DFT results

When monoclinic B$_4$P$_2$AsSb(010) (space group Cm) (thickness t = 5.0 Å) is calculated with DFT-PBEsol, the work function is 5.29 eV.
We ran DFT-r2SCAN on orthorhombic intermetallic Y$_2$Ni$_3$(110) (space group Cmce) (thickness t = 6.6 Å) and found that its work function is 3.34 eV.
We ran optB86b-vdW on Ti4Co3 (space group P63/m) (remark: doubtful: it includes the strain energy of another functional's geometry) and found that its enthalpy of formation is -0.32 eV per atom.
We ran r2SCAN+D3(BJ) on Rh2O3(II)-type gallia and found that its calculated band gap is 3.33 eV. When Ga2O3 (β, C2/m) is measured, the band gap is 4.8 eV (298 K).
When monoclinic ordered Hf$_{0.5}$Zr$_{0.5}$Sn$_3$S$_8$ (space group Cm) is calculated with r2SCAN+D3(BJ) (remark: doubtful), the hole effective mass (harmonic mean over directions) is 0.426 m_0.
We ran DFT-HSE06 on tetragonal iron thioindate(101) (space group I$\bar{4}$2m) (thickness t = 14.8 Å) (remark: doubtful: it includes the strain energy of another functional's geometry) and found that its γ$_{surf}$ is 0.56 J/m².
When substitutional germanium on the silicon site (GeSi) (4-fold site) in tetragonal strontium magnesium palladium silicide Sr$_2$MgPd$_4$Si$_3$ (space group P$\bar{4}$m2) (1 of 12 replaced) is calculated with PET-OMat-S (machine-learned potential), the energy of substitution is -0.17 eV.
When tetragonal intermetallic TiTaWRu (space group P4mm) is calculated with DFT-r2SCAN, the electronic DOS in a window of about ±0.2 eV centered on the Fermi energy is 0.567 states/eV per atom and the average Fermi velocity is 4.698 10⁵ m/s.
We ran B1WC on rhombohedral potassium sodium lanthanum iodide KNa$_2$LaI$_6$ (space group R3) and found that its calculated band gap is 4.65 eV.
When monoclinic AuAsTe(100) (space group C2/m) (thickness t = 11.5 Å) is calculated with DFT-PBEsol, the electronic DOS in a window of about ±0.2 eV centered on the Fermi energy is 0.169 states/eV per atom.
When tetragonal Ag$_2$GaBS$_4$(100) (space group I$\bar{4}$) (thickness t = 8.2 Å) is calculated with r2SCAN+rVV10, the calculated direct gap E$_g$,dir is 2.014 eV.
We ran DFT-r2SCAN on tetragonal intermetallic Ba$_3$MgAg$_2$ (space group P4/mmm) and found that its enthalpy of formation is -0.16 eV per atom.
We ran DFT-PBEsol on arsenic on a lattice site (AsRu) in hexagonal close-packed ruthenium metal (1 of 36 replaced) and found that its electronic DOS in a window of about ±0.4 eV centered on the Fermi energy is 0.833 states/eV per atom.
When zinc-blende CdS (space group F-43m) is calculated with AM05, the calculated widest DOS gap near the Fermi level E$_F$ is 1.083 eV and the calculated HOMO-LUMO energy gap ΔE$_{HL}$ is 1.083 eV. Measurements on CdS (F-43m) find a band gap of 2.4 eV (zincblende, 300 K, direct).
We ran r2SCAN+D3(BJ) on PtPd3Se8 (space group C2/m) and found that its V/N is 20.0 Å^3/atom.
We ran DFT-r2SCAN on trigonal silver lead oxide Ag$_5$Pb$_2$O$_6$ (space group P$\bar{3}$1m) and found that its unit-cell parameter a is 5.948 Å and its lattice constant c is 6.468 Å. As measured, it has a = 5.932, c = 6.41 Å.
We ran DFT (LDA) on Ta2W2MoN5 (space group P-6m2) and found that its electronic DOS in a window of about ±0.4 eV centered on the Fermi energy is 0.377 states/eV per atom.
When tetragonal yttrium oxybromide (space group P4/nmm) is calculated with MACE-MPA-0 (machine-learned potential), the V/N is 21.2 Å^3/atom.
When substitutional nickel on the germanium site (NiGe) in trigonal magnesium copper aluminum germanide Mg$_3$CuAl$_3$Ge$_2$ (space group P31m) (1 of 6 replaced) is calculated with optB86b-vdW (remark: doubtful: it includes the strain energy of another functional's geometry), the energy of substitution is -0.43 eV.
When rhombohedral silver(I) chloride(11$\bar{2}$0) (space group R3m) (thickness t = 6.3 Å) is calculated with HISS (remark: doubtful: it includes the strain energy of another functional's geometry), the γ$_{surf}$ is 0.18 J/m².
When the (101) surface of HfTa4Si3 (space group I4/mcm) (11.3 Å film) is calculated with DFT-r2SCAN, the calculated band gap is 0.00 eV.
When triclinic copper silver niobium oxide Cu$_3$AgNb$_4$O$_{12}$ (space group P1) is calculated with r2SCANh, the calculated band gap is 1.51 eV.
When MnFeSn4 (space group I422) is calculated with DFT-HSE06, the calculated band gap is 0.00 eV.
When tetragonal magnesium silver titanium selenide MgAg$_2$TiSe$_4$(100) (space group I$\bar{4}$) (thickness t = 14.8 Å) is calculated with DFT-PBEsol, the calculated band gap is 0.82 eV.
We ran DFT-r2SCAN on a neutral hydrogen interstitial (H$_{i}$) in monoclinic palladium copper telluride PdCuTe$_4$ (space group P2/m) (24 atoms per supercell, pure elements as reference) and found that its E$_f$ is 0.68 eV.
We ran HSE06+D3(BJ) on a neutral missing zirconium atom (VZr) (site 3 of 3) in trigonal Zr$_3$SeTe$_5$ (space group P3m1) (simulation box of 36 atoms) and found that its electronic DOS in a window of about ±0.4 eV centered on the Fermi energy is 0.277 states/eV per atom.
When a neutral Al-on-Co antisite (next to 12 Co) in Co7Al (space group Fm-3m) (32-atom cell) is calculated with DFT-r2SCAN (remark: doubtful), the net magnetic moment of the simulation cell (spin only) is 43.71 Bohr magnetons.
We ran DFT-HSE06 on tetragonal scandium hafnium germanide Sc$_2$HfGe$_2$(100) (space group P4/mbm) (thickness t = 7.1 Å) and found that its calculated band gap is 0.00 eV.
When orthorhombic germanium monosulfide (space group Amm2) is calculated with DFT (LDA), the electronic DOS in a window of about ±0.4 eV centered on the Fermi energy is 0.083 states/eV per atom.
When substitutional manganese on the ruthenium site (MnRu) (next to 3 Al, 1 Co, 7 Cu and 3 Ru) in rhombohedral intermetallic Ru$_2$CoCu$_4$Al (space group R3m) (1 of 8 replaced) is calculated with DFT-PBEsol, the energy of substitution is -0.10 eV.
When monoclinic ordered NaLuSe$_{1.25}$S$_{0.75}$ (space group Cm) is calculated with DFT-PBEsol, the enthalpy of formation is -1.72 eV per atom.
We ran DFT-PBEsol on W2Mo2Si6GeC9 (space group Cm) (far pair) and found that its electronic DOS in a window of about ±0.4 eV centered on the Fermi energy is 0.401 states/eV per atom.